r2SCAN+rVV10 run on Si(100)-(2×1) passivated with one H per dimer atom (two per dimer) at an adsorbed HF coverage of 1.7 per nm², removal of one surface atom as SiF2(g), periodic surface cell, 1.18 nm² in area (remark: not checked against measurements; a rebuilt layer, which a real surface needn't reach; an upper bound) finished: removal energy (at the easiest site found, with any ligands taken from the surface) = 3.54 eV